First-principles data

Task: estimate the r2SCAN shifted to the HSE06 gap result for Cu2BiKS3 [P-1].
Answer: 589 nm refractive index along an indicatrix axis inclined at 15° to b 3.09, refractive index for 589 nm light polarised at an angle of 14° to the a-axis 3.71 and refractive index at 589 nm nearly normal to the ab plane 4.08

Q: What does r2SCAN meta-GGA give for PuNa2CsF6 [R3]?
A: The atomic volume is 17.4 Å³ per atom.

Q: What does r2SCAN+rVV10 give for NpK4S5 [I4/m]?
A: The density of states effective mass for electrons is 6.6 mₑ, the effective density of states in the conduction band at room temperature is 4.3e+20 cm^-3, the gap to the next-higher conduction band in the same spin channel is 0.25 eV, the effective mass (holes) is 11 mₑ, the hole density-of-states effective mass is 6.8 mₑ and the hole effective density of states (Nv) at room temperature is 4.4e+20 cm^-3.

Q: What does r2SCAN meta-GGA give for CrMg2Y3S8 [R-3m]?
A: The bulk modulus divided by modulus of rigidity is 2.53, the P-wave velocity V_P is 5.72 km/s, the v_t is 2.91 km/s, the Debye-averaged speed of sound is 3.26 km/s, the T_D is 341 K and the minimum lattice thermal conductivity κ_min is 0.79 W/(m·K).